formula	symmetry	case	theory	remark	result
cubic AlP (110)	-	film thickness 11.6 Å	DFT (LDA)	-	electron affinity (EA) 4.73 eV
indium gallium aluminum arsenide InGaAlAs3	#44	-	DFT (LDA)	-	electron effective mass 0.03 m0
magnesium zinc oxide MgZn2O3	#4	O_i^{0} center, 24 atoms/cell	DFT (PBEsol)	-	maximum change in position of a host atom 1.016 angstrom
tetragonal CsHF2	-	S_F center, 1 out of 16	DFT (PBEsol)	-	cell spin magnetic moment 1 μB
2H-MoS2	#194	Fe_Mo center, +0.75% biaxial strain in the (0001) plane, 1/8 doping	PET-OMat-S+D3(BJ) (machine-learned potential)	-	energy of substitution 2.45 eV
hafnium titanium silicide HfTiSi4	#12	-	rev-vdW-DF2	-	computed electronic band gap 0.00 eV
copper indium selenide CuInSe2	#31	(100) face, film thickness 6.2 Å	PBE+D3	doubtful: it includes the strain energy of another functional's geometry	surface energy γ 0.58 J m⁻²
C14 HfAl2	P63/mmc	neutral Al-on-Hf antisite, 36-atom cell, Hf-rich	LAK	doubtful: it includes the strain energy of another functional's geometry	ΔEf 2.84 eV
palladium nickel silicide PdNiSi2	#31	Pd_Ni^{0} center, 32 atoms/cell	DFT (PBE)	-	DOS near EF (about ±0.4 eV) 0.282 states/eV per atom
L12 TiPt3 (111)	#221	film thickness 6.8 Å	optB88-vdW	doubtful: it includes the strain energy of another functional's geometry	surface energy γ 2.10 J m⁻²
GeSi2N4 (010)	#11	film thickness 7.4 Å	DFT (PBE)	-	computed minimum vertical band gap 1.031 eV
H-LaBO3	P21/m	(010) surface, 5.1 Å film	HSE06@PBE	-	computed minimum vertical band gap 5.950 eV